Calculated properties

Within DFT-PBE, Fe2 Se4 Zn1 (Fd-3m) (spins alternating (001) planes) is found to have a D(E) averaged from about 0.4 eV below to about 0.4 eV above EF of 0.882 states/eV per atom, a spin polarisation of the electronic states near the Fermi level of 3.72 %, a maximum site-projected spin moment of 1.323 μ_B and an E − EFM (reference started ferromagnetic) of -18.56 meV per Fe atom. Ag1 Cu1 Ni1 (P3m1) was studied in PET-OMat-S (machine-learned potential), where its enthalpy of formation equals 0.2 eV per atom. titanium orthosilicate (Cmmm) (-3% biaxial strain in the (001) plane) was studied in PET-MAD-S 1.6 (machine-learned potential) (remark: without LO-TO splitting), where its maximum zone-center phonon frequency (no LO-TO splitting) equals 931 1/cm. A freestanding sheet of Hf1 S2 Se2 Ta1 was studied in DFT (r2SCAN), where its calculated band-gap energy equals 0.0 eV. Within MACE-MPA-0+D3(BJ) (machine-learned potential), W3MoS7Se (P3m1) (+1% biaxial strain in the (0001) plane) is found to have a volume per atom of 18 Å³ per atom. As1 Ga3 In1 N3 (P3m1) was studied in optB88-vdW, where its volume per atom equals 16 Å³ per atom. Within DFT (r2SCAN), YInN2 (P21/m) (+3% biaxial strain in the (010) plane) is found to have an a-axis lattice constant of 6.909 Å, a lattice constant b of 4.728 Å, a lattice parameter c of 7.782 Å, a calculated density of 6.747 g/cm^3, an average nearest-neighbor distance of 2.365 Å and a shortest N–neighbor distance in the first coordination shell of 2.360 Å. Mo6C5 (C2/m) was studied in DFT-PBE, where its calculated band-gap energy equals 0.0 eV. Within EAM (force field), L12 TaCo3 (Pm-3m) (+1.5% biaxial strain in the (111) plane) is found to have an energy relative to the unstrained structure of 6.766 meV per atom and an avg. in-plane stress (+ = tension) of 5.695 GPa. In2 Nb1 Ni9 (P4/mmm) was studied in DFT-PBE (remark: doubtful: it includes the strain energy of another functional's geometry), where its enthalpy of formation equals -0.2 eV per atom. Ni (Fm-3m) was studied in DFT (LDA), where its D(E) averaged from about 0.2 eV below to about 0.2 eV above EF equals 1.674 states/eV per atom, its Fermi velocity averaged over the Fermi surface equals 2.837 10⁵ m/s, its spin polarisation of the electronic states near the Fermi level equals -79.03 % and its maximum site-projected spin moment equals 0.642 μ_B. When it is measured, the ordered moment is 0.6 μB (fcc, for Ni, 0 K, neutron diffraction). Within rev-vdW-DF2, AlB4N3P2 (Cm) is found to have a harmonic mean of the directional hole effective masses of 0.505 m_0.